Computed values

Task: estimate the GGA-PBEsol result for Hf substituting for Sn in Cu2ZnSnSe4 (I-42m) (1 in 5).
Answer: substitution energy E_sub -1.62 eV

Q: What does HISS give for Zr5C4N (C2/m, no. 12)?
A: The density of states within about 0.4 eV of the Fermi energy is 0.120 states/eV per atom.

Task: estimate the r²SCAN+SOC result for Heusler ScCu2Ga (110) (Fm-3m, no. 225) (8.6 Å thick film).
Answer: E_vac − E_F 3.90 eV

Task: estimate the HSE06+D3(BJ) result for neutral antisite Ti on the Hf sublattice (Ti_Hf) (site 1 of 2) in Hf2TiSnS8 (P3m1, no. 156) (36-atom supercell, elemental reference states) (remark: doubtful: it includes the strain energy of another functional's geometry).
Answer: defect formation enthalpy ΔH_f 1.13 eV

Q: What does HSE give for Y3Te2Se (001) (I4/mmm, no. 139) (9.1 Å thick film)?
A: The density of states within about 0.2 eV of the Fermi energy is 0.305 states/eV per atom.

Q: What does r²SCAN give for the neutral Cd vacancy (V_Cd) (site 3 of 6) in Cd6S5Se (Cm, no. 8) (36-atom host supercell)?
A: The average displacement of first-nearest-neighbor atoms away from the defect site is -0.094 Å and the maximum displacement of a host atom from its unrelaxed position is 0.212 Å.

Q: What does HSE give for Ba2Sn3O8 (110) (C2/m, no. 12) (17.1 Å thick film)?
A: The computed E_g (direct) is 3.696 eV.

Q: What does AM05 give for Hf3Pd4Si4 (Immm, no. 71)?
A: The density of states within about 0.4 eV of the Fermi energy is 0.342 states/eV per atom.

Task: estimate the PET-OMAD-S (machine-learned potential) result for the (010) surface of Ag2CdGeSe3Te (Cm) (4.2 Å film).
Answer: surface energy per unit area 0.43 J m⁻²

Task: estimate the optB88-vdW result for Ca4MgTe3S2 (Imm2, no. 44).
Answer: volume 27.7 Å3/atom

Q: What does HSEsol give for NiAg2Al4 (100) (I4mm, no. 107) (7.1 Å thick film) (remark: doubtful: the cells may differ in a second way, such as a distortion that only some of them made, so their differences needn't come from the stated change)?
A: The density of states within about 0.2 eV of the Fermi energy is 0.329 states/eV per atom.

Task: estimate the r²SCAN result for RbMnVCl6 (P312, no. 149).
Answer: volume 29.0 Å3/atom

Task: estimate the PBEsol+D3(BJ) result for RbHg2InTe4 (I222, no. 23).
Answer: computed largest gap near E_F 1.184 eV and computed HOMO-LUMO energy gap ΔE_HL 1.184 eV

Q: What does r²SCAN give for the neutral Pt vacancy (V_Pt) (site 2 of 3) in Pt5AgZn6 (Cmmm, no. 65) (36-atom supercell, elemental reference states)?
A: The defect formation enthalpy ΔH_f is 1.51 eV.

Task: estimate the HSE result for MnAgZn (110) (P4/nmm, no. 129) (5.9 Å thick film).
Answer: computed band gap E_g 0.00 eV

Task: estimate the vdW-DF3-opt1 result for LaScC (010) (Pmmn, no. 59) (4.6 Å thick film).
Answer: E_vac − E_F 2.67 eV

Q: What does HSE give for Co4Pt (110) (I4/m, no. 87) (8.0 Å thick film)?
A: The net spin moment is 1.74 μ_B/atom.

Task: estimate the HSE result for a Ga atom occupying an Al lattice site (Ga_Al) (site 6 of 7) in Ti4ZnAl11 (P4mm, no. 99) (Ga doping level: 9.09%).
Answer: density of states within about 0.4 eV of the Fermi energy 0.262 states/eV per atom

Task: estimate the SevenNet-l3i5+D3(BJ) (machine-learned potential) result for In6Ga4As5P3Sb2 (Cm, no. 8).
Answer: shear modulus (VRH average) 22.62 GPa, VRH Young's modulus 59.78 GPa, highest Γ-point phonon frequency of the simulation cell 340.2 cm-1, In3Ga2P4Sb–In3Ga2As4Sb mixing energy (R3m endmembers as reference) -2.153 meV per atom, Poisson's ratio (Hill) 0.322 and estimated Vickers hardness (empirical correlation) 3.415 GPa

Task: estimate the HISS result for the neutral Br vacancy (Vac_Br) in Rb2LiVBr6 (P-3m1, no. 164) (30-atom host supercell).
Answer: cell spin magnetic moment 7 μB and maximum atom-resolved spin moment 2.676 μB

Task: estimate the HSE result for Ta4VGe3 (C2/c, no. 15).
Answer: density of states within about 0.4 eV of the Fermi energy 0.384 states/eV per atom

Task: estimate the HSE result for Ga5Ge (010) (Cmmm, no. 65) (17.9 Å thick film).
Answer: computed band gap E_g 0.00 eV

Task: estimate the HISS result for a sheet of HfVSe3Te (Cm) (2 layers).
Answer: net spin moment 0.27 μ_B/atom

Q: What does rVV10 give for the neutral Mo vacancy (V_Mo) (site 1 of 2) in ZrWMo2S8 (P3m1, no. 156) (36-atom supercell, elemental reference states) (remark: doubtful: the cells may differ in a second way, such as a distortion that only some of them made, so their differences needn't come from the stated change)?
A: The defect formation enthalpy ΔH_f is 5.21 eV.